Calculated properties

transition-state theory with Eckart tunneling on PW6B95-D3(BJ)//ωB97X-D3(BJ) run on exchange reaction Ni(CH₂CHCH₂)₂(g) + GeH₄(g) → NiH(CH₂CHCH₂)(g) + GeH₃CH₂CHCH₂(g) (remark: not checked against measurements) finished: log10 of the rate constant in cm³ molecule⁻¹ s⁻¹ (100 °C, high-pressure limit) = -27.8, log10 of the rate constant in cm³ molecule⁻¹ s⁻¹ (200 °C, high-pressure limit) = -23.5, log10 of the rate constant in cm³ molecule⁻¹ s⁻¹ (300 °C, high-pressure limit) = -21.5, log10 of the rate constant in cm³ molecule⁻¹ s⁻¹ (400 °C, high-pressure limit) = -20.2
transition-state theory with Eckart tunneling on r2SCAN-D4//ωB97X-D3(BJ) run on gas-phase protonolysis Al(N(CH₃)₂)3 + CH₃SH → Al(N(CH₃)₂)2(CH₃S) + HN(CH₃)₂ (remark: the same calculation in ωB97M-V missed its lab check on rates; overstated, as the saddle lies below the reactants) finished: log10 of the rate constant in cm³ molecule⁻¹ s⁻¹ (100 °C, high-pressure limit) = -10.3, log10 of the rate constant in cm³ molecule⁻¹ s⁻¹ (200 °C, high-pressure limit) = -11.1, log10 of the rate constant in cm³ molecule⁻¹ s⁻¹ (300 °C, high-pressure limit) = -11.6, log10 of the rate constant in cm³ molecule⁻¹ s⁻¹ (400 °C, high-pressure limit) = -12.0
transition-state theory with Eckart tunneling on PBE0-D3(BJ)//ωB97X-D3(BJ) run on vapor-phase conversion of RuCl₄ to Ru((CH₃)₃CNH)Cl₃ by protonolysis with (CH₃)₃CNH₂ (byproduct HCl) (remark: the same calculation in ωB97M-V missed its lab check on rates; a ground state's spin is unsure) finished: log10 of the rate constant in cm³ molecule⁻¹ s⁻¹ (100 °C, high-pressure limit) = -18.6, log10 of the rate constant in cm³ molecule⁻¹ s⁻¹ (200 °C, high-pressure limit) = -17.8, log10 of the rate constant in cm³ molecule⁻¹ s⁻¹ (300 °C, high-pressure limit) = -17.3, log10 of the rate constant in cm³ molecule⁻¹ s⁻¹ (400 °C, high-pressure limit) = -16.9
transition-state theory with Eckart tunneling on PBE0-D3(BJ)//ωB97X-D3(BJ) run on gas-phase protolysis Ti(N(CH3)2)2Cl2 + HCOOH → Ti(N(CH3)2)2(HCOO)Cl + HCl (remark: the same calculation in ωB97M-V missed its lab check on rates; a lower saddle may exist) finished: log10 of the rate constant in cm³ molecule⁻¹ s⁻¹ (100 °C, high-pressure limit) = -15.7, log10 of the rate constant in cm³ molecule⁻¹ s⁻¹ (200 °C, high-pressure limit) = -15.6, log10 of the rate constant in cm³ molecule⁻¹ s⁻¹ (300 °C, high-pressure limit) = -15.5, log10 of the rate constant in cm³ molecule⁻¹ s⁻¹ (400 °C, high-pressure limit) = -15.4
transition-state theory with Eckart tunneling on r2SCAN-D4//ωB97X-D3(BJ) run on the gas-phase abstraction Pt(CH3)2(CO)2 + NH2 → Pt(CH2)(CH3)(CO)2 + NH3 (remark: not checked against measurements) finished: log10 of the rate constant in cm³ molecule⁻¹ s⁻¹ (100 °C, high-pressure limit) = -14.1, log10 of the rate constant in cm³ molecule⁻¹ s⁻¹ (200 °C, high-pressure limit) = -13.9, log10 of the rate constant in cm³ molecule⁻¹ s⁻¹ (300 °C, high-pressure limit) = -13.8, log10 of the rate constant in cm³ molecule⁻¹ s⁻¹ (400 °C, high-pressure limit) = -13.6
transition-state theory with Eckart tunneling on CCSD(T)//ωB97X-D3(BJ) run on the gas-phase protolysis HfCl4 + HBr → HfBrCl3 + HCl (remark: the same calculation in ωB97M-V missed its lab check on rates; its basis overbinds saddles with such heavy atoms, so the barrier is probably too low) finished: log10 of the rate constant in cm³ molecule⁻¹ s⁻¹ (100 °C, high-pressure limit) = -16.7, log10 of the rate constant in cm³ molecule⁻¹ s⁻¹ (200 °C, high-pressure limit) = -15.8, log10 of the rate constant in cm³ molecule⁻¹ s⁻¹ (300 °C, high-pressure limit) = -15.2, log10 of the rate constant in cm³ molecule⁻¹ s⁻¹ (400 °C, high-pressure limit) = -14.8
transition-state theory with Eckart tunneling on ωB97M-V//ωB97X-D3(BJ) (ωB97X-V for some structures) run on gas-phase abstraction Ru(η4-C4H6)(η6-C6H5Et) + O → Ru(cyclo[C(CH₂CH₂)CHCHCHCHCH])(CH₂CHCHCH₂) + OH, PhEt: ethylbenzene (remark: not checked against measurements; in ωB97M-V at 300 °C it's limited by collisions, so only an upper bound; overstated, as the saddle lies below the reactants; the pair may be trapped as a complex) finished: log10 of the rate constant in cm³ molecule⁻¹ s⁻¹ (100 °C, high-pressure limit) = -9.2, log10 of the rate constant in cm³ molecule⁻¹ s⁻¹ (200 °C, high-pressure limit) = -9.2, log10 of the rate constant in cm³ molecule⁻¹ s⁻¹ (300 °C, high-pressure limit) = -9.2, log10 of the rate constant in cm³ molecule⁻¹ s⁻¹ (400 °C, high-pressure limit) = -9.1
transition-state theory with Eckart tunneling on PW6B95-D3(BJ)//ωB97X-D3(BJ) run on gas-phase protolysis WH2Cp2 + HBr → WHCp2Br + H2 (remark: the same calculation in ωB97M-V missed its lab check on rates) finished: log10 of the rate constant in cm³ molecule⁻¹ s⁻¹ (100 °C, high-pressure limit) = -24.9, log10 of the rate constant in cm³ molecule⁻¹ s⁻¹ (200 °C, high-pressure limit) = -22.3, log10 of the rate constant in cm³ molecule⁻¹ s⁻¹ (300 °C, high-pressure limit) = -20.6, log10 of the rate constant in cm³ molecule⁻¹ s⁻¹ (400 °C, high-pressure limit) = -19.4